First-principles data

When a loss peak (mostly the Si-H stretch of SiH bonded to three Si) in the infrared difference spectrum (after less before, reacting groups only, field normal to the surface, 20 cm-1 line width) of the step Si-H* + HfCl4 → Si-HfCl3* + HCl on Si(110), with one H on each top Si atom (1.3 nm² cell) is calculated with r2SCAN+rVV10 (remark: the product may have lower forms), the harmonic vibrational frequency is 2145 cm⁻¹.

When a gain peak (mostly the O-H stretch of weakly hydrogen-bonded OH bonded to Si; the highest in wavenumber of 4 such) in the infrared difference spectrum (after less before, reacting groups only, field normal to the surface, 20 cm-1 line width) of the step O-H* + MoOCl4 → O-MoOCl3* + HCl on α-cristobalite SiO₂(101) surface with 4.9 single silanol groups per nm² (cell covering 1.6 square nanometres) is calculated with r2SCAN+rVV10 (remark: such values missed their lab check in r2SCAN+rVV10; the product may have lower forms), the harmonic vibrational frequency is 3789 cm⁻¹.

We ran HSE06 at r2SCAN's lattice on Si substituting for Hf paired with Al substituting for Hf in monoclinic HfO₂ (P2₁/c) (charge -1, C1 symmetry, local vibrational mode: the 3rd highest of 3) (remark: its lab check passed, but had no case like this; may lie within the host's longitudinal optical band) and found that its harmonic frequency is 868 cm⁻¹.